Q: What does DFT (r2SCAN) give for tetragonal Mg$_{2}$ZnCdS$_{3}$Se (P4/mmm) (remark: doubtful: the cell and its end members may not have kept one structure)?
A: The ΔE$_{mix}$ vs. P4/mmm Mg$_{2}$Cd$_{2}$S$_{3}$Se and P4/mmm Mg$_{2}$Zn$_{2}$S$_{3}$Se is 23.82 meV/atom.